* CuPtW (P4/nmm, #129): MACE-MPA-0 (machine-learned potential) B<sub>0</sub> 198 GPa
* Sc2BiSb (P3m1), 2 + 2 superlattice: MACE-MPA-0 (machine-learned potential) B<sub>0</sub> 61 GPa
* Co<sub>4</sub>Ir<sub>2</sub>MoW (Amm2, #38), 1/1 SL: MACE-MPA-0 (machine-learned potential) B<sub>0</sub> 287 GPa
* Cu<sub>2</sub>Ni<sub>2</sub>RhTi (Imm2, #44), 1/1 SL: PBEsol B<sub>0</sub> 209 GPa